Calculated properties

compound & case & theory & remark & (+1/0) charge transition level above the VBM of amorphous SiO2 [eV] & separation between the amorphous SiO2 conduction-band edge and the +1/0 trap level, EC − Et [eV] \\
\hline
interstitial C near the interface of SiO2 on the polar faces of 4H-SiC & Si face ((0001)) of 4H-SiC under SiO2, 0.5 Å into the 4H-SiC from interface 1, q = +2: bonded to 2 C + 1 Si, q = -2: bonded to 1 C + 3 Si & HSE06 hybrid DFT & one site in one model; this method missed its lab check & 3.49 & 3.98 \\
V_Si near the SiO2/Si(110) interface & 4.7 Å from interface 1 into the Si, bonded to 4 Si atoms & HSE06 hybrid DFT & one site in one model; one charge is only metastable; a nearby site is lower; a lower state of another sort isn't counted; this method missed its lab check & 3.37 & 4.10 \\